Computed values

| crystal | space group | system | method | remark | result | experiment |
|---|---|---|---|---|---|---|
| MgCu9Sn2 | C2/m | neutral Cu-on-Sn antisite, 36-atom cell | PBEsol | - | density of states N(E) averaged over approximately EF ± 0.4 eV 0.371 states/eV per atom | - |
| zinc-blende HgTe | - | Sn_Hg center, 1 out of 16 | WC | doubtful: it includes the strain energy of another functional's geometry | energy of substitution 0.6 eV | - |
| Fe2O3 | R-3c | - | HSE06 | doubtful: the run may have ended in a false, metastable or unconverged electronic or spin state | largest local magnetic moment (spin contribution) 1.018 Bohr magnetons | ordered moment = 5 μB (α, corundum, for Fe) |
| Bi2Sb2STe5 | Cm | Se_Te center (site 5 of 5), 1 out of 15 | HSE06+D3(BJ) | doubtful: it includes the strain energy of another functional's geometry | energy of substitution -0.1 eV | - |
| La2ScAg | P4mm | (110) slab, film thickness 5.0 Å | HSE06 | - | calculated band gap 0.0 eV | - |
| RbCl | R3m | - | HSE06 | - | calculated widest band gap in the vicinity of the Fermi level 6.007 eV; calculated HOMO-LUMO energy gap ΔEHL 6.007 eV | RbCl (rocksalt, Fm-3m): band gap = 8.2 eV (80 K, direct, Γ15(3/2)-Γ1 interband threshold, optical absorption) |
| TiCo2B4 | Immm | V_Co⁰ center, 35-atom supercell | HSE06 | - | density of states N(E) averaged over approximately EF ± 0.4 eV 0.243 states/eV per atom | - |
| Sc3FeC3 | Cmcm | Os substituting for Fe, 1 in 4 | PBEsol+DMFT | - | largest long-lived d-shell local moment in the paramagnetic state 0.734 Bohr magnetons; largest instantaneous d-shell magnetic moment 1.832 Bohr magnetons | - |
| Cs2TeCl4Br2 | I4/mmm | (100) slab, film thickness 15.1 Å | HSE06 | - | calculated minimum direct band gap 3.330 eV | - |
| Ga2PSb | P3m1 | (11-20) surface, 10.2 Å film | LDA | - | ionisation energy 5.0 eV | - |
| LaRh2O6 | P-31m | - | optB88-vdW | - | net magnetization 0.2 μB/atom | - |
| SrBi2ZrO6 | R3 | neutral Zr vacancy, 40-atom cell | HSE06 | - | calculated widest band gap in the vicinity of the Fermi level 2.026 eV; calculated HOMO-LUMO energy gap ΔEHL 2.026 eV | - |